Calculated properties

compound; space group; theory; result
TcAc2O5; #87; r2SCAN + spin-orbit coupling; "energy separation of the spin-split valence bands 0.00 meV; valence-band spin-splitting coefficient α 0.00 eV Å; conduction-band spin splitting 0.00 meV; k-linear conduction-band spin-splitting coefficient 0.00 eV Å"
AuSbP2O8; #12; r2SCAN + spin-orbit coupling; "energy separation of the spin-split valence bands 0.00 meV; valence-band spin-splitting coefficient α 0.00 eV Å; conduction-band spin splitting 0.00 meV; k-linear conduction-band spin-splitting coefficient 0.00 eV Å"
Ga5Gd3O12; #230; r2SCAN; "magnitude of the O quadrupole coupling constant 3.85 MHz; highest-frequency O NQR line 1.09 MHz"
SrCaNi; P21/m; r2SCAN+rVV10; E_form 0.0 eV atom⁻¹
SnBiKS3; #11; r2SCAN+rVV10; "mean Bader basin volume V_Bader of K 21.5 Å³; mean Bader basin volume V_Bader of Bi 21.4 Å³; mean Bader basin volume V_Bader of Sn 28.8 Å³; mean Bader basin volume V_Bader of S 31.9 Å³"
Zn5Cu3Sr2; #115; r2SCAN; "absorptive part of the interband relative permittivity at 0.5 eV 90; absorptive part of the interband relative permittivity at 0.75 eV 60; absorptive part of the interband relative permittivity at 1 eV 45; absorptive part of the interband relative permittivity at 1.25 eV 31; absorptive part of the interband relative permittivity at 1.5 eV 23; absorptive part of the interband relative permittivity at 2 eV 11"
Pt4PbSr4O11; #2; r2SCAN; "mean Bader basin volume V_Bader of Sr 16.1 Å³; mean Bader basin volume V_Bader of Pb 25.8 Å³; mean Bader basin volume V_Bader of Pt 15.1 Å³; mean Bader basin volume V_Bader of O 12.4 Å³"
GaCuRu2Sc4; #166; r2SCAN; "number of electrons in occupied 4s states per Ga atom 1.2; occupied Ga 4s band center relative to the Fermi level -6.90 eV; number of electrons in occupied 4p states per Ga atom 2.6; occupied Ga 4p band center relative to the Fermi level -2.47 eV"
AgZrB; #164; r2SCAN; E_form -0.5 eV atom⁻¹
PrNiP; P63/mmc; r2SCAN; "average net Bader charge per Pr atom 1.60 e; average net Bader charge per Ni atom -0.38 e; average net Bader charge per P atom -1.22 e"
PaOSeI; #160; r2SCAN+rVV10; "mean Bader basin volume V_Bader of Pa 17.5 Å³; mean Bader basin volume V_Bader of O 10.8 Å³; mean Bader basin volume V_Bader of Se 31.1 Å³; mean Bader basin volume V_Bader of I 37.6 Å³"
Au6BaSb4; #174; r2SCAN; "absorptive part of the interband relative permittivity at 0.5 eV 84; absorptive part of the interband relative permittivity at 0.75 eV 46; absorptive part of the interband relative permittivity at 1 eV 45; absorptive part of the interband relative permittivity at 1.25 eV 37; absorptive part of the interband relative permittivity at 1.5 eV 27; absorptive part of the interband relative permittivity at 2 eV 22"
Ti2Sr2SbAsOF2; #107; r2SCAN; "conduction-band density-of-states effective mass 1.0 m0; effective density of states in the conduction band at 300 K 2.5e+19 cm^-3; energy separation to the next conduction band of the same spin 0.29 eV; mh 0.42 m0; m*_DOS,h 1.6 m0; effective density of states at the valence band edge at 300 K 5.2e+19 cm^-3"
Al2Th; #191; r2SCAN; "R(450 nm) 61 %; R(550 nm) 57 %; R(633 nm) 60 %; R(650 nm) 60 %"
InPtTa6; #200; r2SCAN; density of states at the Fermi level 1.32 per eV per atom
PtNiFe; #8; r2SCAN; "nearest-neighbour bond length d(Fe–Pt) 2.56 Å; nearest-neighbour bond length d(Fe–Ni) 2.58 Å; nearest-neighbour bond length d(Ni–Pt) 2.58 Å"